DFT results

Within r2SCAN, interstitial Li in zinc-blende BP (space group F-43m) (charge +1) is found to have a distance from Li to B (the 4 nearest B) of 2.02 Å, a stretching force constant between Li and B (the 4 nearest B) of 4.3 eV/Å², a distance from Li to P (the 6 nearest P) of 2.32 Å and a stretching force constant between Li and P (the 6 nearest P) of 3.2 eV/Å².